First-principles data

formula & case & method & remark & electron-impact total ionization cross section (TICS) at 10 eV [Å²] & electron-impact total ionization cross section (TICS) at 12 eV [Å²] & electron-impact total ionization cross section (TICS) at 15 eV [Å²] & electron-impact total ionization cross section (TICS) at 20 eV [Å²] & electron-impact total ionization cross section (TICS) at 30 eV [Å²] & electron-impact total ionization cross section (TICS) at 50 eV [Å²] \\
\hline
gaseous GaMeF & name: fluoro(methyl)gallium & binary-encounter-Bethe (BEB) theory on Hartree-Fock orbitals with an ωB97M-V threshold & not checked against measurements & 0.182 & 0.403 & 0.834 & 2.12 & 4.11 & 5.99 \\
gaseous ZnMe2(NCMe) & name: (acetonitrile)dimethylzinc & binary-encounter-Bethe (BEB) theory on Hartree-Fock orbitals with an ωB97M-V threshold & not checked against measurements & 0.284 & 0.823 & 2.26 & 5.38 & 10.2 & 14.2 \\
gaseous TiOI & name: iodooxotitanium & binary-encounter-Bethe (BEB) theory on Hartree-Fock orbitals with an ωB97M-V threshold & not checked against measurements; its ionization threshold is unsure; Hartree-Fock's electronic state may differ from DFT's & 0.185 & 1.17 & 3.04 & 5.58 & 8.37 & 10.1 \\
gaseous InMe2(dmp) & name: (3-dimethylaminopropyl)dimethylindium (DADI) & binary-encounter-Bethe (BEB) theory on Hartree-Fock orbitals with an ωB97M-V threshold & not checked against measurements & 0.561 & 1.44 & 3.55 & 8.88 & 16.8 & 23.8 \\